{"formula": "SnSi2O6", "sg": "C222", "case": "P2 order with 67% unlike pairs", "xc": "PBEsol", "remark": "doubtful: a label or description may not fit the structure that was computed", "energy relative to the C222 order with 67% unlike pairs [meV/atom]": 16.47}